First-principles data

Q: What does GGA-PBEsol give for BaLaBS4 (C2/m)?
A: The hole effective mass m$_h$* harmonically averaged over directions is 0.755 m₀, the arithmetic mean of the Voigt and Reuss shear moduli is 23.46 GPa, the Young's modulus (Voigt–Reuss–Hill average) is 60.38 GPa, the Poisson's ratio (Voigt–Reuss–Hill average) is 0.287 and the polycrystalline longitudinal elastic wave velocity v$_l$ is 4.328 km/s.

Q: What does GGA-PBEsol give for BiPbF$_5$ (C2/c, No. 15) (remark: doubtful)?
A: The hole effective mass m$_h$* harmonically averaged over directions is 0.599 m₀.

Task: estimate the GGA-PBEsol result for BiAuKRb (P2$_1$/m, No. 11) (remark: doubtful).
Answer: hole effective mass m$_h$* harmonically averaged over directions 1.477 m₀

Q: What does r²SCAN give for Cr$_3$Rb$_3$Se$_5$S (Cm, No. 8)?
A: The hole effective mass m$_h$* harmonically averaged over directions is 3.589 m₀, the maximum zone-centre phonon frequency ω$_{max}$ of the modelled cell is 287.0 cm⁻¹, the highest spin magnetic moment among all atomic sites is 3.071 μB and the RbCrSe$_2$–RbCrS$_2$ mixing energy (R3m endmembers as reference) is 3.085 meV per atom.

Task: estimate the N12 result for RhKSSe (R3m, No. 160).
Answer: hole effective mass m$_h$* harmonically averaged over directions 1.432 m₀

Task: estimate the TPSS result for Zn$_2$CdRb$_2$O$_4$ (C2/m, No. 12) (remark: doubtful).
Answer: hole effective mass m$_h$* harmonically averaged over directions 1.606 m₀

Task: estimate the GGA-PBEsol result for RuInCsH$_6$ (P312, No. 149) (remark: doubtful).
Answer: hole effective mass m$_h$* harmonically averaged over directions 1.363 m₀

Q: What does TASK give for Cs2HSeI (P21/m) (remark: doubtful)?
A: The hole effective mass m$_h$* harmonically averaged over directions is 3.732 m₀.

Q: What does r²SCAN give for Hg$_2$CdS$_3$ (Imm2, No. 44)?
A: The hole effective mass m$_h$* harmonically averaged over directions is 0.124 m₀.

Task: estimate the GAM result for Cs$_3$AsO$_4$ (caesium arsenate) (P6$_3$, No. 173) (remark: doubtful).
Answer: hole effective mass m$_h$* harmonically averaged over directions 5.294 m₀

Q: What does r²SCAN give for MgCa$_2$Se$_3$ (Cc, No. 9) (remark: doubtful)?
A: The hole effective mass m$_h$* harmonically averaged over directions is 5.795 m₀.

Task: estimate the GGA-PBEsol result for HgScOSe (C2/m).
Answer: hole effective mass m$_h$* harmonically averaged over directions 0.554 m₀, arithmetic mean of the Voigt and Reuss shear moduli 25.94 GPa, Young's modulus (Voigt–Reuss–Hill average) 66.25 GPa, Poisson's ratio (Voigt–Reuss–Hill average) 0.277 and polycrystalline longitudinal elastic wave velocity v$_l$ 3.317 km/s

Task: estimate the r²SCAN result for KLi$_2$NaI$_4$ (I$\bar{4}$2m, No. 121) (remark: doubtful).
Answer: hole effective mass m$_h$* harmonically averaged over directions 1.937 m₀

Task: estimate the GGA-PBEsol result for ZnAgVO4 (I-4) (remark: doubtful).
Answer: hole effective mass m$_h$* harmonically averaged over directions 1.841 m₀

Task: estimate the MS0 result for NaCaBi (F-43m).
Answer: hole effective mass m$_h$* harmonically averaged over directions 1.450 m₀

Task: estimate the BLYP result for InAlCdS$_4$ (I$\bar{4}$, No. 82).
Answer: hole effective mass m$_h$* harmonically averaged over directions 1.038 m₀ and maximum zone-centre phonon frequency ω$_{max}$ of the modelled cell 403.5 cm⁻¹

Task: estimate the LDA result for Mg$_2$SnK$_2$Te$_4$ (C2/m, No. 12) (remark: doubtful).
Answer: hole effective mass m$_h$* harmonically averaged over directions 0.577 m₀

Q: What does LDA give for Tl$_2$YLaTe$_2$S$_2$ (P2/m, No. 10)?
A: The hole effective mass m$_h$* harmonically averaged over directions is 0.250 m₀.

Task: estimate the r²SCAN result for K2AlH5 (P4/mmm).
Answer: hole effective mass m$_h$* harmonically averaged over directions 0.955 m₀

Q: What does MGGAC give for Mg5SSe4 (Immm)?
A: The hole effective mass m$_h$* harmonically averaged over directions is 0.653 m₀.

Q: What does r²SCAN give for LaBr$_2$I (Cmcm, No. 63)?
A: The hole effective mass m$_h$* harmonically averaged over directions is 0.899 m₀, the arithmetic mean of the Voigt and Reuss shear moduli is 9.83 GPa, the Young's modulus (Voigt–Reuss–Hill average) is 24.41 GPa, the Poisson's ratio (Voigt–Reuss–Hill average) is 0.242, the polycrystalline longitudinal elastic wave velocity v$_l$ is 2.391 km/s and the isotropic aggregate V$_S$ is 1.395 km/s.

Task: estimate the r2SCAN+D3(BJ)-ATM result for Lu$_2$Hf$_2$O$_7$ (lutetium hafnate) (C2/m, No. 12).
Answer: hole effective mass m$_h$* harmonically averaged over directions 1.772 m₀

Task: estimate the GGA-PBEsol result for Sn$_2$AlNaO$_6$ (R3, No. 146).
Answer: hole effective mass m$_h$* harmonically averaged over directions 3.076 m₀, arithmetic mean of the Voigt and Reuss shear moduli 83.82 GPa, Young's modulus (Voigt–Reuss–Hill average) 212.7 GPa, elastic stiffness constant C$_{11}$ 276.1 GPa, elastic stiffness constant C$_{12}$ 115.0 GPa and elastic stiffness constant C$_{13}$ 86.68 GPa

Task: estimate the LDA result for K2AsF5 (I4mm) (remark: doubtful).
Answer: hole effective mass m$_h$* harmonically averaged over directions 5.214 m₀

Task: estimate the r2SCAN+D3(BJ)-ATM+SOC result for Ca4TaNbN6 (C2).
Answer: hole effective mass m$_h$* harmonically averaged over directions 0.580 m₀

Task: estimate the LAK result for HgCd$_3$SSe$_3$ (Amm2, No. 38).
Answer: hole effective mass m$_h$* harmonically averaged over directions 0.213 m₀

Q: What does LDA give for KN$_3$ (potassium azide) (P4/mmm, No. 123)?
A: The hole effective mass m$_h$* harmonically averaged over directions is 1.619 m₀.

Task: estimate the GGA-PBEsol result for Fr$_2$S$_3$ (Cmc2$_1$, No. 36).
Answer: hole effective mass m$_h$* harmonically averaged over directions 3.099 m₀, arithmetic mean of the Voigt and Reuss shear moduli 5.92 GPa, Young's modulus (Voigt–Reuss–Hill average) 15.28 GPa, maximum zone-centre phonon frequency ω$_{max}$ of the modelled cell 459.9 cm⁻¹, Poisson's ratio (Voigt–Reuss–Hill average) 0.292 and polycrystalline longitudinal elastic wave velocity v$_l$ 1.971 km/s

Task: estimate the GGA-PBEsol result for MgInGaTe2S2 (P1).
Answer: hole effective mass m$_h$* harmonically averaged over directions 0.303 m₀, arithmetic mean of the Voigt and Reuss shear moduli 16.13 GPa, Young's modulus (Voigt–Reuss–Hill average) 41.25 GPa, Poisson's ratio (Voigt–Reuss–Hill average) 0.278 and polycrystalline longitudinal elastic wave velocity v$_l$ 3.416 km/s

Task: estimate the GGA-PBEsol result for In$_3$Sc$_4$N$_7$ (R$\bar{3}$m, No. 166).
Answer: hole effective mass m$_h$* harmonically averaged over directions 0.404 m₀, arithmetic mean of the Voigt and Reuss shear moduli 129.6 GPa, Young's modulus (Voigt–Reuss–Hill average) 319.3 GPa, elastic stiffness constant C$_{11}$ 390.4 GPa and elastic stiffness constant C$_{12}$ 110.2 GPa

Task: estimate the GGA-PBEsol result for ScIn2S4Br (C2/m) (remark: doubtful: the gap is so narrow that the bands may be inverted).
Answer: hole effective mass m$_h$* harmonically averaged over directions 0.562 m₀

Q: What does r²SCAN give for CdAgICl$_2$ (Cm, No. 8) (remark: doubtful)?
A: The hole effective mass m$_h$* harmonically averaged over directions is 0.919 m₀.